Simulation summary

the reaction Cu(hfac)(vtms)* → Cu(vtms)* + hfac* on Al-terminated θ-CuAl2(001) precovered with 21.9 Cu per nm², 1.83 nm² cell, hfac: hexafluoroacetylacetonate, vtms: vinyltrimethylsilane, SiC5H12 by harmonic transition-state theory on rev-vdW-DF2 (remark: this method missed its lab check on clean surfaces' barriers; the surface itself rearranges; the layer rearranges into a lower form than its reference; it may split as it lands; the saddle has no imaginary mode on a rigid slab; counts from the reactant's rearranged layer; the layer is metastable; may be too fast, as any rise to the separated fragments isn't counted) -> decadic logarithm of the forward rate coefficient in s⁻¹ at 200 °C 11.4, decadic logarithm of the forward rate coefficient in s⁻¹ at 300 °C 11.6, decadic logarithm of the forward rate coefficient in s⁻¹ at 400 °C 11.7
periodic (111) heterostructure of alternating SrTiO3 and SrSnO3 perovskite layers, 1 and 1 cation planes in turn, stress-free, space group P21/c by r2SCAN+rVV10 (remark: not checked against measurements) -> average bond length dav of Sr 2.728 Å, shortest Sr bond length 2.541 Å, ECoN(Sr) 10.2, max. Sr displacement from ideal site 0.06 Å, average bond length dav of Sn 2.046 Å, shortest Sn bond length 2.046 Å
rutile TiO2 with 2 Ti replaced by Sc and 2 interstitial lithium in a supercell of 8 formula units, lowest arrangement found, stress-free, space group C2, the ideal rutile cell's axes a ≤ b by PBEsol on r2SCAN+rVV10 geometries (remark: not checked against measurements) -> mean Born dynamical charge of oxygen in the a direction -2.61 e, mean O BEC along b -2.74 e, average c-axis Born charge of oxygen -3.15 e, mean Born dynamical charge of lithium in the a direction 1.09 e, mean Li BEC along b 1.09 e, average c-axis Born charge of lithium 0.94 e
Ge(100)-(2×1) with the dangling bond of each dimer atom saturated by H, band of the rock of CH3 bonded to N (the 2nd highest in wavenumber of 3 such; 3 modes per cell) at the reacting site after the step Ge-H* + Hf(NMe2)4 → Ge-Hf(NMe2)3* + HNMe2, 1.3 nm² cell by DFT (PBEsol) (remark: the product may have lower forms) -> intensity-weighted band center in the harmonic approximation 1098 cm^-1
SiO2 with an amorphous structure, one H2 molecule, at one cell's lowest site, centred 3.04 Å from the nearest atom of the undisturbed glass, closest contact H to O 2.75 Å by rev-vdW-DF2 on r2SCAN+rVV10 geometries (remark: not checked against measurements; a learned potential made the glass) -> solution energy E_sol (gas-phase reference, negative = bound) -0.15 eV
first reaction intermediate formed when H3PO4 breaks the Si-O bond of SiF3-OSiH3 (a model cluster for SiO2) in water, 3 further explicit waters, etchant at 1 mol/L, associative path; at this point: adduct by B3LYP-D4/C-PCM -> Si–O(leaving group) distance 1.640 Å
clean ruthenium (0001) surface, reaction [C4H7O]* + Ru(PhEt)(Et-chd) → [C4H7O]Ru(PhEt)* + Et-chd (Ru(PhEt)(Et-chd) = (1-ethyl-1,4-cyclohexadiene)(ethylbenzene)ruthenium) at a full inhibitor layer of butanal (bound by butanal → C4H7O* + ½ H2; 3.8 per nm²), 1.57 nm² cell by optB88-vdW//r2SCAN+rVV10 (remark: not checked against measurements; from a constrained structure, not a true saddle) -> transition-state energy referenced to the reactants at infinite separation 1.19 eV, ETS − EIS, with the adsorbed state as initial state (IS) 2.27 eV
hexagonal gallium mononitride, Si incorporated on the N sublattice, net spin 1 μB at charge +2 and 2 μB at charge +1, in a metastable form at charge +1 by r2SCAN + one-dimensional multiphonon theory with HSE06 coupling (remark: it has rearranged away from the named sites; one charge is never the lowest (negative U); the same atoms are lower as another defect; a lower electronic state was found; such values missed their lab check badly, and real capture can be far faster) -> electron capture cross section by direct multiphonon emission at 300 K for the defect in charge state +2 5.1e-14 cm²
zinc-blende GeSi (F-43m, No. 216), interstitial P atom, an ordered alloy, in the lowest form on its migration path by hybrid DFT (HSE06) (remark: a rival form or path lies close; not checked against measurements) -> lowest of the three principal elastic dipole components, charge +1, Fermi level pinned to the VBM (positive = lattice dilation) 6.5 eV, elastic dipole tensor, middle principal component, q = +1, EF at VBM, positive if the defect expands the lattice 10.0 eV, highest principal component of the elastic dipole tensor, P_max (charge state +1, Fermi level at the valence band maximum, positive for expansion of the host) 18.9 eV
m-hafnium(IV) oxide, Be incorporated on the Hf sublattice, net spin 0 μB at charge 0 and 1 μB at charge -1, in a metastable form at charge -1 by HISS (remark: it has rearranged away from the named sites; the same atoms are lower as another defect; a lower electronic state was found; one charge is never the lowest (negative U); the carrier changes its orbital on the way; one vibration describes it poorly; the host also self-traps holes; such barriers missed their lab check, and real ones can be far lower) -> Eb,p (classical, CC diagram, q = -1 before capture) 0.66 eV, activation barrier for capture of a hole at charge -1, Marcus model 0.18 eV
5-atom Co nucleus on Co(0001) (homoepitaxy), lowest form found, unreacted with the surface by r2SCAN+rVV10 (remark: this method missed its lab check) -> energy per atom to break the cluster up completely into isolated adatoms on the surface 0.31 eV, dissociation energy for loss of one atom as an isolated adatom 0.55 eV, average binding energy per atom of the supported cluster, free-atom reference (positive = bound) 4.27 eV, fragmentation energy, N → 3 + 2 atoms, both fragments adsorbed 0.81 eV
amorphous InGaZnO4, O atom (bonded to 2 Ga and 1 Zn; 3.16 Å from the defect) at an O vacancy holding two H (charge 0; as two H on metals; the missing O was bonded to 1 Ga and 2 Zn; nearest metals Zn at 1.5 Å, Zn at 2.7 Å, Zn at 2.8 Å, Zn at 3.5 Å and Ga at 3.5 Å) by HSE06 on r2SCAN geometries (remark: such values missed their lab check; a learned potential made the glass; the structure isn't a minimum in HSE06; includes a lasting rearrangement of the glass) -> nuclear quadrupole coupling constant C_Q of ¹⁷O 4.91 MHz